Computed values

[HSE06 on r²SCAN geometries] silicon (Si) (Fd-3m, no. 227), lanthanum interstitial at the 30° Shockley partial, Burgers vector 1/6⟨112⟩, line along ⟨110⟩, glide plane (111), core structure: glide set, with its core atoms paired along the line, one defect per 15.4 Å of line (remark: not checked against measurements): most stable charge state (at the core, Fermi level at mid-gap) = 1 e, most stable charge state (in the bulk, Fermi level at mid-gap) = 1 e, transition level above the bulk valence band (+3/+2, at the core) = 0.34 eV, transition level above the bulk valence band (+2/+1, at the core) = 0.42 eV, transition level above the bulk valence band (+3/+1, in the bulk) = 0.13 eV, transition level above the bulk valence band (+1/0, in the bulk) = 0.67 eV